First-principles data

BiAs₃Se₆(1 0 0) surface (P2₁/m, #11), t_film = 21.9 Å | HISS (remark: doubtful: it includes the strain energy of another functional's geometry) | surface energy 0.15 J/m2
indium monotelluride (InTe) (Fm3̄m, #225), Sr-on-In substitution, 1 out of 16 | PBEsol | density of states within about 0.4 eV of the Fermi level 0.441 states/eV per atom
W2Mo2S3Te5 (P3m1), Nb substituting for W (next to 6 Te), 25% Nb | PBEsol+DMFT | largest lasting moment of a d shell in the paramagnet 0.280 μB | largest instantaneous moment of a d shell 1.774 μB
C40 tungsten disilicide, S-on-Si substitution, doped with 16.7% sulfur | HSE06 | calculated gap between filled and empty levels 0.000 eV
PbSn₂S₂Se (P2₁, #4), neutral antisite Pb on the Se sublattice, relative to the pure elements, supercell of 24 atoms | PBEsol (remark: doubtful) | defect formation energy 2.45 eV
CsK₂InBr₄ (I4/mmm, #139) | LDA | volume 35.0 Å³/atom
YRuO3 (Pnma), (100) surface, 5.8 Å film | PBEsol | largest spin moment on one atom 0.000 μB
Ge₆Si₅C₃ (Cm, #8), B-on-C substitution (next to 4 Ge), 1 out of 6 | HISS | density of states within about 0.4 eV of the Fermi level 0.076 states/eV per atom